1. gas-phase dissociative ionization e⁻ + SiMeBr2 → SiMeBr + Br⁺ + 2 e⁻: B2GP-PLYP-D3(BJ)//ωB97X-D3(BJ) (remark: not checked against measurements) thermochemical threshold energy at 0 K 14.37 eV
2. gas-phase electron-impact dissociative ionization Hf(NH<sub>3</sub>) + e⁻ → Hf⁺ + NH<sub>3</sub> + 2e⁻: CCSD(T)//ωB97X-D3(BJ) (remark: not checked against measurements; an atom's spin-orbit lowering may be too small) thermochemical threshold energy at 0 K 7.00 eV
3. electron-attachment-induced cleavage of vapor-phase POI<sub>2</sub> into neutral POI and the atomic iodine anion: PBE0-D3(BJ)//ωB97X-D3(BJ) (remark: not checked against measurements) thermochemical threshold energy at 0 K -2.10 eV
4. gas-phase ion-pair dissociation e⁻ + RuF4 → RuF3⁺ + F⁻ + e⁻: CCSD(T)//ωB97X-D3(BJ) (remark: not checked against measurements; a ground state's spin is unsure) thermochemical threshold energy at 0 K 10.85 eV
5. gas-phase reaction e + AsO → O⁺ + As + 2e: B2GP-PLYP-D3(BJ)//ωB97X-D3(BJ) (remark: not checked against measurements) thermochemical threshold energy at 0 K 18.56 eV
6. gas-phase dipolar dissociation e⁻ + Mo(CO)(PH<sub>3</sub>) → Mo(CO)⁻ + PH<sub>3</sub>⁺ + e⁻: CCSD(T)//ωB97X-D3(BJ) (remark: not checked against measurements; some of this molecule's thresholds have a large triples correction; a ground state's spin is unsure; the neutral has a lower form) thermochemical threshold energy at 0 K 9.95 eV
7. gas-phase dissociative electron attachment e⁻ + InMeI2 → InMeI⁻ + I: ωB97M-V//ωB97X-D3(BJ) (remark: not checked against measurements) thermochemical threshold energy at 0 K 0.53 eV
8. gas-phase dissociative ionization e⁻ + BCl3(OMe2) → BCl2(OMe2)⁺ + Cl + 2 e⁻: B2GP-PLYP-D3(BJ)//ωB97X-D3(BJ) (remark: not checked against measurements) thermochemical threshold energy at 0 K 10.01 eV
9. O⁻ + S(OH)<sub>2</sub>⁺ ion-pair channel of gas-phase SO(OH)<sub>2</sub> under electron impact, parent molecule: sulfurous acid: CCSD(T)//ωB97X-D3(BJ) (remark: not checked against measurements) thermochemical threshold energy at 0 K 12.38 eV
10. gas-phase dissociative ionization e⁻ + TiCp(NH2)2 → TiCp(NH2) + NH2⁺ + 2 e⁻: B2GP-PLYP-D3(BJ)//ωB97X-D3(BJ) (remark: not checked against measurements) thermochemical threshold energy at 0 K 14.98 eV
11. free-electron capture by gas-phase N<sub>2</sub>F<sub>2</sub> with loss of neutral NF to form NF⁻, parent molecule: difluorodiazene: r2SCAN-D4//ωB97X-D3(BJ) (remark: not checked against measurements) thermochemical threshold energy at 0 K 3.58 eV
12. the gas-phase dissociative electron attachment e⁻ + BFCl2 → BFCl + Cl⁻: CCSD(T)//ωB97X-D3(BJ) (remark: not checked against measurements) thermochemical threshold energy at 0 K 1.61 eV